First-principles data

| compound | case | method | remark | result |
|---|---|---|---|---|
| interstitial H in the SiO<sub>2</sub>/Si(110) interface region | 0.1 Å from interface 2 into the Si, q = +1: bonded to 2 Si, q = -1: bonded to 1 Si | TASK | one site in one model; its depth differs with its charge; the same calculation in HSE06 missed its lab check | trap energy E<sub>T</sub> − E<sub>V</sub> for the +1/-1 transition, referenced to the Si valence band 0.54 eV |
| surface decomposition of SiFI2* to SiI2* + F* on the Si termination of tetragonal-phase MoSi2(112) | - | r2SCAN+rVV10//rev-vdW-DF2 | the same calculation in rev-vdW-DF2 missed its lab check; only an estimate, as no saddle converged | forward activation barrier from the adsorbed reactant 0.53 eV |